PBEsol run on chalcopyrite zinc tin diarsenide, Mn_Sn, 1 in every 10 substituted (remark: doubtful) finished: substitution energy = 1.26 eV
HSE06 run on Ni2PO5 [Fddd], C substituting for P, 1 in 4 (remark: doubtful: the cells may be in different spin or electronic states, so their differences needn't come from the stated change) finished: substitution energy = 6.73 eV
PET-OMat-S (machine-learned potential) run on La2MnIr4As3 [C222, orthorhombic], Pb_As (4-fold site), 1 in every 9 substituted (remark: not the ground state) finished: substitution energy = 1.75 eV
rVV10 run on Sn3Ge3Se2Te4 [P1], Ga substituting for Ge (site 3 of 3), 1 in 6 finished: substitution energy = -0.09 eV
PBEsol run on Ca2SnO4 (dicalcium stannate) [Pbam, orthorhombic], Ge_Sn, 1 in every 8 substituted finished: substitution energy = 0.26 eV
SOGGA run on Ba3ZrRu2O9 [P6_3/mmc, hexagonal], Bi_Ru, 1 in every 4 substituted (remark: doubtful: it includes the strain energy of another functional's geometry) finished: substitution energy = 1.28 eV
HSE06 run on K2NaAg3C6N6 [P-31m, trigonal], B_C, 1 in every 12 substituted finished: substitution energy = 2.63 eV
PBEsol run on Pt5Pd [P4/mmm, tetragonal], Fe_Pd, 1 in every 4 substituted (remark: doubtful) finished: substitution energy = -0.54 eV
r2SCAN+D4 run on Al4N3P [Cmc21], C substituting for N (site 1 of 2), 1 in 18 (remark: doubtful: it includes the strain energy of another functional's geometry) finished: substitution energy = 3.78 eV
rSCAN run on PbTe2 [I4/mcm, tetragonal], Br_Te, 1 in every 16 substituted (remark: doubtful: it includes the strain energy of another functional's geometry) finished: substitution energy = -0.52 eV
HSE06 run on stannite Cu2HgSnSe4 [I-42m, tetragonal], Bi_Sn, 1 in every 5 substituted (remark: doubtful: it includes the strain energy of another functional's geometry) finished: substitution energy = 1.49 eV
LDA run on Mg6InSn [P4/mmm], Pb substituting for In, 1 in 8 (remark: doubtful: it includes the strain energy of another functional's geometry) finished: substitution energy = 0.20 eV
HSE06 run on InAsS4 [I-4, tetragonal], P_As, 1 in every 5 substituted (remark: doubtful: it includes the strain energy of another functional's geometry) finished: substitution energy = -1.05 eV
r²SCAN run on ZrNbGa [I4/mmm, tetragonal], Al_Ga, 1 in every 10 substituted finished: substitution energy = 0.52 eV
PET-OMat-S+D3(BJ) (machine-learned potential) run on CdAlAsSe [R3m], Hg substituting for Al, 1 in 7 finished: substitution energy = 1.56 eV
PBEsol run on CaAlB3O7 [Cmme, orthorhombic], Cd_Al, 1 in every 4 substituted finished: substitution energy = 7.37 eV
PET-OMat-S (machine-learned potential) run on NbTi5Si6 [Immm, orthorhombic], Ge_Si (site 1 of 3), 1 in every 12 substituted finished: substitution energy = 0.20 eV
LDA run on Ca3MgPd8 [R3m, rhombohedral], Hf_Ca (next to 3 Ca, 1 Mg and 12 Pd), 1 in every 12 substituted (remark: doubtful: it includes the strain energy of another functional's geometry) finished: substitution energy = 0.74 eV
r²SCAN run on In3AlP3Sb [Pm, monoclinic], Bi_Sb, 1 in every 4 substituted finished: substitution energy = 0.63 eV
HSE06 run on D022 tantalum trialuminide, In_Ta, 1 in every 9 substituted finished: substitution energy = 3.77 eV
HSE06+D3(BJ) run on Hf4ZrSe6Te4 [P3m1, trigonal], As_Te (site 2 of 4), 1 in every 12 substituted (remark: doubtful: it includes the strain energy of another functional's geometry) finished: substitution energy = 1.29 eV
HSE06 run on Au3Ag2In3 [P6_3/mcm, hexagonal], Ni_Ag, 1 in every 8 substituted finished: substitution energy = 0.57 eV
r2SCAN+SOC run on W5MoIr5Cu [Pm, monoclinic], Ta_W (site 5 of 5), 1 in every 10 substituted (remark: doubtful: it includes the strain energy of another functional's geometry) finished: substitution energy = -0.66 eV
HSE06 run on Al4Zr2C5 [R-3m, rhombohedral], N_C (next to 5 Al), 1 in every 15 substituted finished: substitution energy = -3.45 eV